Simulation summary

## Al3Cu2NiScY2 [Amm2], neutral Cu vacancy (VCu), periodic cell with 36 atoms
DFT-HSE06 results
density of states N(E) averaged over approximately E_F ± 0.4 eV: 0.555 states/eV per atom

## Pb3Sr5F [Fmmm], As-on-Pb substitution (AsPb) (9-fold site), substituted fraction x = 1/12
HSE12s results
density of states N(E) averaged over approximately E_F ± 0.4 eV: 0.448 states/eV per atom

## Cu4MnHgGe2Te8 [Amm2]
SevenNet-0 (machine-learned potential) results
Voigt–Reuss–Hill shear modulus: 11.38 GPa
modulus of elasticity (Hill average): 31.72 GPa
highest zone-center phonon frequency of the computed cell: 183.3 cm-1
enthalpy of mixing ΔH_mix from the I-42m end members Cu2HgGeTe4 and Cu2MnGeTe4: 0.038 meV per atom
Poisson's ratio (Voigt–Reuss–Hill average): 0.394
speed of sound (longitudinal, polycrystalline): 3.290 km s⁻¹

## Mo3ZrS5Te3 [P3m1], neutral interstitial S (S_i), 36-atom supercell, referenced to the pure elements
DFT-r2SCAN results
remark: doubtful: it includes the strain energy of another functional's geometry
defect formation energy: 0.31 eV

## MoB, (100) film, about 8 Å thick, with Ta for the outermost Mo
DFT-HSE06 results
density of states N(E) averaged over approximately E_F ± 0.2 eV: 0.448 states/eV per atom

## SnGaPt4 [P4/mmm], (101) slab, 3.4 Å thin film
DFT-r2SCAN results
remark: doubtful
vacuum work function: 5.09 eV

## Cu2O [P43212]
r2SCAN+D3(BJ)-ATM results
remark: doubtful: the gap is so narrow that the bands may be crossed or inverted
computed VBM–CBM gap: 0.05 eV
experiment: Cu2O (phase not stated): band gap 2.17 eV (yellow series, forbidden transition)

## ordered AlP0.8Sb0.2 [I-4], (100) slab, 8.8 Å thin film
DFT-HSE06 results
computed VBM–CBM gap: 0.61 eV

## YFe4Si2 [P42/mnm], (100) surface, 10.5 Å film
HISS results
remark: doubtful
vacuum work function: 4.43 eV

## CuGd2O4 [I4/mmm]
DFT-r2SCAN results
density of states N(E) averaged over approximately E_F ± 0.4 eV: 0.114 states/eV per atom
DOS spin polarization near E_F: 4.01 %
highest spin moment of any atom: 6.911 μ_B

## Ni2Co8Fe3 [C2/m]
DFT-r2SCAN results
computed VBM–CBM gap: 0.00 eV

## B2 RuTi, Mn-on-Ru substitution (MnRu), substituted fraction x = 1/16
DFT-r2SCAN results
remark: doubtful
substitution energy: 1.25 eV

## Ti2HfN3 [P-1], neutral Ti vacancy (VTi) (site 2 of 2), 24-atom supercell, referenced to the pure elements
DFT-r2SCAN results
defect formation energy: 3.06 eV

## Ni2Co3 [R-3m], (11-20) slab, 7.3 Å thin film
DFT-PBEsol results
avg. NN distance r_NN: 2.352 Å
vertical distance between the film's topmost and bottommost nuclei: 5.941 Å
shortest interatomic distance: 2.334 Å

## As2S5 [C2/c], Sn-on-As substitution (SnAs), substituted fraction x = 1/8
LAK results
total spin moment m_s of the cell: 1 μ_B
highest spin moment of any atom: 0.277 μ_B

## Al4PtRh3 [P4/mmm], (110) slab, 10.4 Å thin film
DFT-HSE06 results
vacuum work function: 4.81 eV